DFT results

Crystal  Space group  Case  Method  Remark  Substitution energy E_sub [eV]
Sn2CuPt9  No. 123  Au(Pt) (site 4 of 4), 1 in 18  r2SCAN  -  0.31
Sn3Ti5  No. 193  Y(Ti) (15-fold site), 1 in 20  r²SCAN+SOC  doubtful: it includes the strain energy of another functional's geometry  -0.46
In7AgBa2  No. 21  Sn(In) (site 1 of 5), 1 in 21  r²SCAN+SOC  doubtful: it includes the strain energy of another functional's geometry  0.15
Ga2PdRu  No. 225  Fe(Ru), 1 in 8  r2SCAN  -  0.89
Sn2AlHf5  No. 15  Ta(Hf) (15-fold site), 1 in 20  OFR2  doubtful: it includes the strain energy of another functional's geometry  0.56
La5Ag4Al  P4/mmm  Tl substituting for Al, 1 in 4  PET-OMAD-S (machine-learned potential)  -  -0.24
Cu3LaS3  No. 148  N(S), 1 in 12  r2SCAN  -  2.82
GeSi4  No. 88  P(Ge), 1 in 8  r²SCAN+SOC  -  0.37
Ge3Si  No. 51  Ga(Ge) (site 3 of 3), 1 in 24  HSE06  -  0.55
NiZrP2  P4/nmm  Sb substituting for P (8-fold site), 1 in 16  LDA  doubtful: it includes the strain energy of another functional's geometry  1.75
4H-tin disulfide  -  Bi(S) (site 2 of 2), 1 in 16  LDA  doubtful: it includes the strain energy of another functional's geometry  1.88
PtCoWTi  No. 47  Ta(Ti), 1 in 8  LDA  doubtful: it includes the strain energy of another functional's geometry  0.33